GGA-PBEsol run on Li₃AlGa₂O₆ (C2/m) finished: density = 4.848 g/cm³, mean distance to the nearest neighbour = 1.884 Å, lattice constant a = 8.618 Å, lattice constant b = 4.131 Å, lattice constant c = 5.608 Å, β of the conventional cell = 103.6 °
GGA-PBEsol run on In3GaN4 (C2/m) finished: density = 8.296 g/cm³, mean distance to the nearest neighbour = 2.192 Å, lattice constant a = 10.16 Å, lattice constant b = 4.573 Å, lattice constant c = 9.063 Å, β of the conventional cell = 116.6 °
GGA-PBE run on ZrIn₃N₄ (Pm3̄m) finished: density = 7.747 g/cm³, mean distance to the nearest neighbour = 2.362 Å, lattice constant a = 4.724 Å, mean distance from In to its 6 nearest neighbours = 2.362 Å, mean distance from Zr to its 6 nearest neighbours = 2.362 Å
r2SCAN meta-GGA run on Zn₄Sn₂SiGeN₈ (P1) finished: density = 6.099 g/cm³, mean distance to the nearest neighbour = 1.894 Å, lattice constant a = 5.296 Å, lattice constant b = 5.604 Å, lattice constant c = 6.529 Å, mean distance from Si to its 4 nearest neighbours = 1.759 Å